DFT results

Compound & System & Functional & Remark & Quadrupole coupling C_Q of ¹⁷O [MHz] \\
\hline
a-InGaZnO (In:Ga:Zn = 1:3:2) & O atom (bonded to 1 In and 2 Ga; 3.04 Å from the defect) at an O vacancy with one H 2.2 Å away (charge -1; as H on metal; the missing O was bonded to 3 Ga; the metals nearest to the vacant site are Ga at 1.6 Å, Ga at 1.6 Å, Ga at 2.5 Å, Ga at 3.2 Å and Ga at 3.3 Å) & LAK on r²SCAN geometries & such values missed their lab check; a learned potential made the glass; metals trap two of the electrons, and in HSE06 such forms are almost never as stable as charge +1 & 5.57 \\